B3LYP-D4/C-PCM with 12 explicit outer waters gives [Mn(C₃H₃O₄)(H₂O)₄]+ in water (octahedral, sextet, ligand bound by 2 carboxyl O, protonated at carboxyl O; ligand, in any protonation state: malonate) a Mn–O(ligand carboxyl) bond distance (mean) of 2.176 Å, a mean Mn–O(H2O) bond length of 2.236 Å, a count of donated hydrogen bonds to outer-sphere water of 9 and a total number of HBs accepted from the outer solvating waters of 6.